Simulation summary

According to LDA, BrCl3HgNa2 [Amm2] (remark: doubtful: it includes the strain energy of another functional's geometry) has a formation energy referenced to the Cmmm phases of Na2HgBr4 and Na2HgCl4 of -9.195 meV/atom.